Calculated properties

| Formula | Symmetry | Functional | Remark | Energy of formation [eV/atom] |
|---|---|---|---|---|
| PdPtGe | Pm | rSCAN | doubtful: it includes the strain energy of another functional's geometry | -0.5 |